{"formula": "anatase TiO2 with 5 Zr for Ti in 8 formula units", "case": "one quasi-random cell, stress-free, space group P2", "xc": "r2SCAN+rVV10", "remark": "not checked against measurements", "effective number of neighbours coordinating zirconium": 5.9, "largest zirconium shift from the ideal position [Å]": 0.07, "largest oxygen shift from the ideal position [Å]": 0.17}
{"formula": "BC adsorbate on Rh(111)", "xc": "RPBE//rev-vdW-DF2", "remark": "the same calculation in rev-vdW-DF2 missed its lab check", "ΔEf (vs. BH3(g), CH4(g), H2(g)) [eV]": 1.01}